Simulation summary

## tetragonal InAuPt6 in #123, Ag-on-Pt substitution (next to 4 Au and 8 Pt), sublattice concentration 1/24
DFT-r2SCAN results
unit-cell parameter a: 4.004 Å
c-axis lattice parameter: 8.033 Å
mean dopant–neighbour distance over the 12 closest atoms: 2.846 Å
volume change per atom: 0.393 %

## orthorhombic ordered MoSi1.5Ge0.5 in #38
DFT-r2SCAN results
unit-cell parameter a: 4.573 Å
b-axis lattice constant: 4.574 Å
c-axis lattice parameter: 7.913 Å
calculated density: 6.998 g/cm³
mean NN distance: 2.599 Å
minimum distance between any two atoms: 2.572 Å

## tetragonal NbSc2Si2 in #127, W-on-Sc substitution, sublattice concentration 1/12
DFT-r2SCAN results
unit-cell parameter a: 6.862 Å
c-axis lattice parameter: 3.729 Å
mean dopant–neighbour distance over the 6 closest atoms: 2.705 Å
volume change per atom: -2.160 %

## orthorhombic Al3Ta5 in #65, Nb-on-Ta substitution (site 1 of 3), sublattice concentration 1/20
DFT-r2SCAN results
unit-cell parameter a: 8.559 Å
b-axis lattice constant: 8.706 Å
c-axis lattice parameter: 3.655 Å
mean dopant–neighbour distance over the 12 closest atoms: 2.916 Å
volume change per atom: 0.045 %